Calculated properties

| crystal | space group | case | functional | result |
|---|---|---|---|---|
| LuF3 | P-3c1 | (11-20) surface | r²SCAN | surface energy per unit area 0.69 J/m2 |
| AlZr2N MAX phase | - | compare: mixture | BEEF-vdW against the same mixture relaxed again | BEEF-vdW energy relative to the mixture of competing phases 40 meV/atom |